intermetallic VRu$_2$Zn (P4/mmm, tetragonal), pressurized to 4 GPa / hybrid DFT (HSE06) / frequency of the lowest Γ-point optical mode (negative values denote imaginary frequencies) 107.5 1/cm
red lead (Pbam, orthorhombic), +1.5% (100) biaxial strain, out-of-plane dimension fixed / DFT (r2SCAN) / calculated electronic band gap 1.3 eV [expt.: unstrained Pb3O4 (P42/mbc): band gap = 2.1 eV (diffuse reflectance spectroscopy)]
Cd$_2$S$_3$SeSn$_2$ (Cm, monoclinic), lattice fixed to that of Pb$_2$Sn$_2$S$_3$Se / DFT-LDA / calculated minimum vertical band gap 0.732 eV
intermetallic Zr$_2$TiAu (P4/mmm, tetragonal) / WC / DOS near E$_F$ (about ±0.2 eV) 0.849 states/eV per atom / Fermi-surface average of v$_F$ 2.727 10⁵ m/s
cadmium pyrovanadate (C2/m, monoclinic) / HSE03 / calculated electronic band gap 3.6 eV
MgCd$_2$Te$_3$ (magnesium cadmium telluride) (Pm, monoclinic) / RS-DDH / calculated electronic band gap 2.1 eV
YIn$_2$GaN$_4$ (yttrium indium gallium nitride) (P$\bar{4}$2m, tetragonal) / optB86b-vdW / volume 15 A^3/atom
AsCdInS (R3m, rhombohedral), +1.5% [0001] uniaxial strain, lateral dimensions fixed / r2SCAN-L / ΔE vs. the undeformed cell 1.539 meV atom⁻¹ / axial stress under uniaxial loading (tensile positive) 1.513 GPa
intermetallic La$_2$Rh$_2$Ag (P2/m, monoclinic), +2.4% (001) biaxial strain, out-of-plane dimension fixed / hybrid DFT (HSE06) / DOS near E$_F$ (about ±0.2 eV) 0.456 states/eV per atom
ordered Si$_{0.75}$Ge$_{0.25}$S (Cm, monoclinic) / r2SCAN+D3(BJ) / B$_0$ 31 GPa
TiTa$_2$Sb (titanium tantalum antimonide) (Ama2, orthorhombic) / DFT (PBEsol) (remark: without LO-TO splitting) / highest phonon wavenumber at q = 0 (without LO–TO splitting) 276 1/cm
Sc4As3S (Cmmm), +2% biaxial strain in the (001) plane, other dimensions held / hybrid DFT (HSE06) / calculated electronic band gap 0.0 eV
Cd3SSeTe (Cm, no. 8) / HISS+SOC / calculated electronic band gap 1.6 eV
SrPtP (strontium platinum phosphide) (P$\bar{6}$m2, hexagonal) / rSCAN / DOS near E$_F$ (about ±0.2 eV) 0.431 states/eV per atom / Fermi-surface average of v$_F$ 6.387 10⁵ m/s
Ti$_6$Ga$_2$C (titanium gallium carbide) (P4/mmm, tetragonal), uniaxial [001] strain of -1% / hybrid DFT (HSE06) / calculated electronic band gap 0.0 eV
RbHgInF$_6$ (rubidium mercury indium fluoride) (P312, trigonal), lattice fixed to that of RbHgScF$_6$ / DFT (r2SCAN) / calculated minimum vertical band gap 3.663 eV
Ag$_3$AlGa$_2$Se$_6$ (silver aluminum gallium selenide) (P31m, trigonal) / DFT (PBEsol) / θ$_D$^el 209.1 K
cubic barium fluoride (Fm$\bar{3}$m, cubic), +1.6% (110) biaxial strain, out-of-plane dimension fixed / DFT (r2SCAN) / frequency of the lowest Γ-point optical mode (negative values denote imaginary frequencies) 167.6 1/cm
C54 TiGe2 (Fddd), +1% biaxial strain in the (001) plane, other dimensions held / HSE03 (remark: without LO-TO splitting) / highest phonon wavenumber at q = 0 (without LO–TO splitting) 310 1/cm
intermetallic NiCu$_2$ (P$\bar{3}$m1, trigonal) / SG4 / product of resistivity and electron mean free path in the ab plane 6.348 10⁻¹⁶ Ω m² / ρλ figure of merit for c-axis transport 9.739 10⁻¹⁶ Ω m²
Cd$_3$Hg$_3$S$_5$Se (P3m1, trigonal) / DFT (r2SCAN) / crystal density 6.203 g/cm^3 / average nearest-neighbor distance 2.565 Å / unit cell dimension a 4.208 Å / cell length c 20.57 Å / mean Hg-site bond distance (CN = 4) 2.596 Å
intermetallic Ti$_2$Sn (P6$_3$/mmc, hexagonal), pressurized to 8 GPa / hybrid DFT (HSE06) / frequency of the lowest Γ-point optical mode (negative values denote imaginary frequencies) 98.52 1/cm
1T-titanium ditelluride (P$\bar{3}$m1, trigonal), uniaxial [1$\bar{1}$00] strain of +1% / rVV10 (remark: without LO-TO splitting) / highest phonon wavenumber at q = 0 (without LO–TO splitting) 249 1/cm
Mn$_3$Co$_4$Ge$_2$ (manganese cobalt germanide) (P$\bar{3}$m1, trigonal) / PBEsol+DMFT / largest long-lived d-shell local moment in the paramagnetic state 3.314 μB / max. d-shell μ$_{inst}$ 3.512 μB